Calculated properties

compound, system, theory, remark, "C 1s binding energy (referenced to the vacuum level of the adsorbate-free surface, calibrated to one measured line) [eV]"
α-cristobalite SiO2(101) with 2.4 OSiMe3 and 2.4 OH per nm², "C atom (in CH2; bonded to 2 H, and to C and Si of the surface) of reacted CH2 (turned into C2H5 (with CH3 from the slab, on Si)), coverage 0.61 per nm²", HSE06 ΔSCF on r²SCAN+rVV10 geometries, "its lab check passed, but had no case like this; one of several forms of this termination; other products may be lower", 288.85